Si4O5N2 on Si(001), Si dangling bond (backed by three Si, a model of the Pb1 centre) with B in place of the Si near the interface, distance from interface 2 into the Si: 1.1 Å; hybrid DFT (HSE06) (remark: one site in one model; this method missed its lab check); one third of the trace of the 11B hyperfine tensor A, atom with the most spin, charge state -1: 48.0 MHz
glassy InGaZnO4, one H2 molecule, geometry: transition state, site: bottleneck of one cell, ring atoms: 2 Ga, 1 In, 1 Zn, 4 O, center to nearest atom of undisturbed glass: 1.75 Å, closest contact: H–O 1.88 Å; r2SCAN+rVV10 (remark: a learned potential made the glass; for the intact gas, which may also react with the glass; a lower path may be missing); net molecular charge (Bader): -0.02 e; bond length of the molecule: 0.754 Å; largest single-atom displacement of the glass network: 0.36 Å; glass strain energy: 0.41 eV
interstitial O in non-crystalline In-Zn oxide of metal ratio In:Zn = 1:3, charge -1, with O bonded to Zn at 2.00 Å, Zn at 2.04 Å, Zn at 2.07 Å, Zn at 2.14 Å; DFT (r2SCAN) (remark: a learned potential made the glass); QTAIM charge of that O atom: -1.12 e
gas-phase reaction [AlCl2(OH)]2 → 2 AlCl2(OH); r2SCAN-D4//PBE0-D3(BJ) (remark: not checked against measurements); dissociation enthalpy at 298 K: 265.7 kJ mol⁻¹
Langmuir–Hinshelwood step N2H4* + O* → NH2NH* + OH* on the (0001) surface of Ru precovered with 5.9 O per nm², slab area 1.02 × 10⁻¹⁴ cm² per cell; r2SCAN+rVV10//rev-vdW-DF2 (remark: the same calculation in rev-vdW-DF2 missed its lab check on clean surfaces' barriers); reverse barrier height, E_b,rev, from products at infinite separation on the surface: 0.55 eV; coverage-induced shift of the transition-state energy from its clean-surface value, both relative to the gas phase: 0.39 eV
decomposition of surface-bound Al(C2H5)2Cl to surface-bound Al(C2H5)Cl and C2H5 on aluminum-terminated RuAl(100); rev-vdW-DF2 (remark: the saddle has no imaginary mode on a rigid slab); length of the breaking Al-C bond in the transition state: 2.33 Å; q_ads(TS), net Bader charge: -1.40 e; ΔE_ZPE‡ for the forward reaction: -0.02 eV
formation of TiBr3* and CH3C(CH2)CH3* from Ti(CH3C(CH2)CH3)Br3* on the Al-terminated (110) facet of γ-phase TiAl; harmonic transition-state theory on optB88-vdW//rev-vdW-DF2 (remark: the same calculation in rev-vdW-DF2 missed its lab check on barriers; the barrier may be far too high, as the path may not begin at the reactant's lowest pose; no saddle, as the path falls straight to the products); log10(k_1/s⁻¹), forward step, T = 200 °C: 11.0; log10(k_1/s⁻¹), forward step, T = 300 °C: 11.6; log10(k_1/s⁻¹), forward step, T = 400 °C: 12.0; base-10 logarithm of the per-site reverse rate constant in s⁻¹ at 300 °C and unit coverages: 8.4
gas-phase reaction ReI3 → ReI2 + I; r2SCAN-D4//PBE0-D3(BJ); bond dissociation enthalpy (BDE) at 298 K: 217.4 kJ mol⁻¹
one Ti atom on free-standing monolayer 1H-WSe2 with one W vacancy, where it lands from above, in a periodic sheet of 80 atoms; r2SCAN+rVV10; HOMO energy relative to the vacuum level on the atom's side: -5.28 eV; E_LUMO vs. vacuum level on the side with the atom: -5.01 eV
amorphous SiO2 with 4.1 OH per nm², HfCl4 adsorbed on a full inhibitor layer of bis(dimethylamino)dimethylsilane (bound by SiMe2(NMe2)2 + H* → SiC4H12N* + C2H7N; 2.1 per nm²), 1.45 nm² cell, gas at 10 Pa; transition-state theory on HSE06-D3(BJ)//r2SCAN+rVV10 (remark: not checked against measurements; one patch of a glass that a learned potential made; the slab has a lower form; with estimated vibrations); log10 of the equilibrium site occupancy (fraction of sites) by the intact molecule at 250 °C, neglecting reactions: -3.6
La/Ta co-substituted anatase TiO2 with 1 La and 1 Ta on the Ti sublattice per 16 f.u., space group C2, fully optimized lattice, most stable atomic arrangement found, axes referred to ideal anatase with a ≤ b; DFT (PBEsol) (remark: the same calculation in PBEsol on the r2SCAN+rVV10 structure missed its lab check); high-frequency dielectric constant along a: 6.23; ion-clamped dielectric constant along b: 6.23; ε^∞_cc: 5.63
gaseous HfBr3, 10 Pa diluted in 100 Pa N2; unimolecular rate theory on r2SCAN-D4//PBE0-D3(BJ) (remark: the same calculation in ωB97M-V missed its lab check on main-group rates); common logarithm of the upper bound to the total one-step unimolecular thermal decomposition rate in s⁻¹ at 100 °C: -48.6; common logarithm of the upper bound to the total one-step unimolecular thermal decomposition rate in s⁻¹ at 200 °C: -35.5; common logarithm of the upper bound to the total one-step unimolecular thermal decomposition rate in s⁻¹ at 300 °C: -27.1; common logarithm of the upper bound to the total one-step unimolecular thermal decomposition rate in s⁻¹ at 400 °C: -21.3
MoO2I2* → MoO2I* + I* on the Si-terminated tetragonal MoSi2(112) surface; harmonic transition-state theory on rev-vdW-DF2 (remark: this method missed its lab check on barriers; the surface itself rearranges; the barrier may be too low, as DFT didn't follow the whole path); log10(k_1/s⁻¹), forward step, T = 200 °C: 11.9; log10(k_1/s⁻¹), forward step, T = 300 °C: 12.0; log10(k_1/s⁻¹), forward step, T = 400 °C: 12.1; base-10 logarithm of the per-site reverse rate constant in s⁻¹ at 300 °C and unit coverages: 2.7
wurtzite Al0.75Sc0.25N with Be on 6.25% of the cation sites and compensating vacancies on 2.08% of the N sites, stress-free, one quasi-random Al33Sc12Be3N47 cell; r2SCAN+rVV10; mass density: 3.271 g/cm3; effective polar phonon wavenumber perpendicular to c: 591 1/cm; effective IR-active phonon frequency for E ∥ c: 522 1/cm
amorphous Si3N4 with 4.3 NH2 and 4.3 NH per nm², carrying the product of Ru(chd)(CO)3 → Ru(chd)(CO)2* + CO, H2 adsorbed, 1.16 nm² supercell, gas pressure 10 Pa; transition-state theory on rev-vdW-DF2//r2SCAN+rVV10 (remark: not checked against measurements; one patch of a glass that a learned potential made; the slab has a lower form); log10 of the equilibrium site occupancy (fraction of sites) by the intact molecule at 250 °C, neglecting reactions: -7.1
O3 on clean Cu(111), associative (non-dissociative) adsorption at 1.14 nm⁻²; r2SCAN+rVV10 (remark: this method missed its lab check; at best metastable, as a reacted form is lower in r2SCAN+rVV10); energy of adsorption, negative when adsorption is favorable: -2.93 eV